With DFT (PBEsol), we obtain for CsLiAg2Te2 [P-3m1] a direction-averaged hole mass m_h (harmonic mean) of 0.204 m0.
Calculations on the osmium ruthenium arsenide OsRuAs4 [P2/m] with PET-MAD-S 1.6 (machine-learned potential) yield an isotropic shear modulus μ (Hill approximation) of 120.5 GPa, a Hill-averaged Young's modulus of 286.2 GPa, a Poisson's ratio (Voigt–Reuss–Hill average) of 0.188, a v_L (polycrystal) of 5.726 km/s, a speed of sound (shear waves, polycrystal) of 3.549 km/s and a Debye temperature (elastic) of 452.2 K.
Calculations on HfZrBi intermetallic [I4/mmm] with PET-OMAD-S (machine-learned potential) yield a compression modulus of 101 GPa.
With WC, we obtain for LaIr intermetallic [R-3m] an average DOS within approximately ±0.2 eV of the Fermi level of 0.906 states/eV per atom.